Simulation summary

We ran r2SCAN+rVV10 on the reaction O-H* + Zr(NMe2)4 → O-Zr(NMe2)3* + HNMe2 (Zr(NMe2)4 = tetrakis(dimethylamido)zirconium) on amorphous Al2O3 with 7.2 OH per nm² (1.11 nm² cell) (remark: this method missed its lab check on barriers; crowded by its periodic images; includes a surface proton's move; one patch of a glass that a learned potential made; the slab has a lower form) and found that its activation barrier from the adsorbed state is 0.18 eV.
We ran LAK on r2SCAN geometries on a Ga atom (bonded to 4 O; 3.92 Å from the defect) at an O vacancy holding one H (charge -1; as H on metal; the missing O was bonded to 2 Ga and 2 Zn; nearest metals Zn at 1.9 Å, Ga at 2.1 Å, Ga at 2.1 Å, Zn at 2.2 Å and Zn at 3.2 Å) in Ga-Zn-O in the amorphous phase (Ga:Zn at. ratio 1:1) (remark: such values missed their lab check; a learned potential made the glass; metals trap two of the electrons, and in HSE06 such forms are almost never as stable as charge +1) and found that its nuclear quadrupole coupling constant C_Q of ⁷¹Ga is 14.8 MHz.